Calculated properties

r2SCAN+U fit to orders, mean field gives cubic rubidium manganese iron fluoride RbMnFeF<sub>6</sub> (space group F-43m) (transition: Curie) a mean-field Curie temperature by the fit to orders of 448 K.
HSE06 hybrid DFT predicts that monoclinic Li<sub>7</sub>N<sub>2</sub>F (space group C2) has a net moment of 0.00 μB/atom.
r2SCAN+rVV10 gives β-silver cadmium iodide (space group I-42m) a density of 5.41 g/cm³, an energy above competing phases of 21 meV/atom and a cohesive energy of 2.36 eV/atom.
HSE06 hybrid DFT gives tetragonal tetralithium orthosilicate (space group P-42<sub>1</sub>c) a net moment of 0.00 μB/atom.
DFT (PBE) predicts that monoclinic tungsten molybdenum silicide W<sub>2</sub>MoSi<sub>6</sub> (space group C2/m) has a volume of 13.6 Å³/atom.
r2SCAN+rVV10 predicts that rhombohedral tungsten(VI) oxide (space group R3c) has a bulk modulus of 47 GPa. In experiments on WO3 (P21/c), the bulk modulus is 27 GPa.
r2SCAN+rVV10 gives cubic neodymium copper antimonide Nd<sub>3</sub>Cu<sub>3</sub>Sb<sub>4</sub> (space group I-43d) an energy of formation of -0.90 eV/atom.
r2SCAN+rVV10 gives monoclinic TlCdICl<sub>2</sub> (space group C2/c) a theoretical band gap of 1.93 eV.
r2SCAN meta-GGA predicts that tetragonal Ba<sub>5</sub>Mn<sub>6</sub>C<sub>2</sub>P<sub>6</sub> (space group I4/mmm) has a density of 4.70 g/cm³, an energy above competing phases of 56 meV/atom, a cohesive energy of 4.27 eV/atom and a states at Fermi level of 0.45 per eV per atom.
r2SCAN+U gives KCoO2 (space group I-42d) a mean altermagnetic splitting of 0.012 eV and a lead of the best altermagnetic order over the best other of 62.0 meV per magnetic atom.
DFT (PBE) predicts that TaIrB (space group Pmma) has a net moment of 0.00 μB/atom.
DD-r2SCANH with spin-orbit coupling gives rhombohedral scandium tribromide (space group R-3c) a theoretical band gap of 4.21 eV. In experiments on ScBr3 (R-3), the optical gap is 3.5 eV (p to d band edge, approximate, optical absorption).
an independent-particle absorption spectrum (r2SCAN, shifted to HSE06's gap) gives cubic rubidium sodium molybdenum fluoride Rb<sub>2</sub>NaMoF<sub>6</sub> (space group Fm-3m) (gap: HSE06, wavelength: 589, thickness: 500) a theoretical height of the onset of absorption above the band gap of 0.11 eV, a spread of the onset of absorption between polarisations of 0.01 eV, an absorption coefficient at 589 nm of 0.00 per μm, a limiting solar efficiency of a film 500 nm thick of 0.0 %, a refractive index at 589 nm of 1.50 and a birefringence at 589 nm of 0.000.
r2SCAN meta-GGA predicts that NdH(BH4)2 (space group Cm, No. 8) has a volume of 10.5 Å³/atom.
HSE06 hybrid DFT predicts that monoclinic Cs<sub>2</sub>SrSn<sub>4</sub> intermetallic (space group P2<sub>1</sub>/m) has a theoretical band gap of 1.19 eV.
an optimally tuned hybrid with spin-orbit coupling predicts that tetragonal sodium zinc phosphide NaZnP (space group P4/nmm) has a theoretical band gap of 1.85 eV.
r2SCAN meta-GGA gives trigonal zirconium cadmium oxide Zr<sub>2</sub>Cd<sub>4</sub>O (space group P-3m1) a net moment of 0.00 μB/atom.
r2SCAN+rVV10 predicts that tetragonal lanthanum zinc antimonide La<sub>2</sub>ZnSb<sub>4</sub> (space group P-4m2) has a density of 6.93 g/cm³, an energy above competing phases of -45 meV/atom, a cohesive energy of 3.99 eV/atom and a states at Fermi level of 0.37 per eV per atom.
r2SCAN meta-GGA gives hexagonal Zr<sub>3</sub>Be<sub>5</sub>Zn intermetallic (space group P-6m2) a volume of 14.2 Å³/atom.
r2SCAN+U predicts that double perovskite Ba<sub>2</sub>YUO<sub>6</sub> has a net moment of 0.00 μB/atom.
r2SCAN meta-GGA predicts that Zn2Ni3GaO8 (space group C2/m) has a net moment of 0.21 μB/atom.
HSE06, on the structure from r2SCAN predicts that B2CS (space group Pna21) has an electronic permittivity in HSE06 of 7.12.
r2SCAN meta-GGA predicts that rhombohedral Li<sub>9</sub>Sr<sub>2</sub>Ga<sub>8</sub> intermetallic (space group R-3m) has an energy of formation of -0.31 eV/atom.
r2SCAN meta-GGA gives NaCuZrS3 (space group Pnma) an energy of formation of -1.41 eV/atom.